Compound, Space group, System, Functional, Remark, Ideal tensile strength (first maximum of the true stress) [GPa], Critical engineering strain εc at peak tensile stress [%], Relative change in ideal tensile strength (ITS) compared with the undoped material [%]
ruthenium, "P6₃/mmc, #194", "ordered alloy with Ni on 1 of 16 Ru sites, cell formula Ru₁₅Ni, SG P6̄m2, charge 0, tensile axis [0001], other σij = 0", GGA-PBEsol, not checked against measurements; earlier instabilities weren't tested; the pure host has one before its peak, 39.8, 11.2, -16.5